Calculated properties

Within RPBE//rev-vdW-DF2, an adlayer of atomic F on Si-terminated C49-TiSi2(021) (axes a < c < b) (1.36 nm² cell) (remark: not checked against measurements; the surface itself rearranges; lies above a mixture of thinner and denser layers in rev-vdW-DF2; may be far too high, as forms that rebuild the surface were set aside) is found to have an E$_{f}$ per adsorbate at 14.7 nm⁻² (average, referenced to F$_{2}$(g)) of -3.60 eV. N(CH$_{3}$)$_{2}$ on Al-terminated theta-CuAl$_{2}$(001) (slab cell with a surface area of 1.46 nm²) was studied in RPBE//rev-vdW-DF2 (remark: not checked against measurements; the surface itself rearranges; at best metastable in rev-vdW-DF2; may be far too high, as forms that rebuild the surface were set aside), where its mean formation energy per adsorbate at 6.2 per nm², referenced to CH$_{4}$(g), NH$_{3}$(g) and H$_{2}$(g) equals 2.89 eV.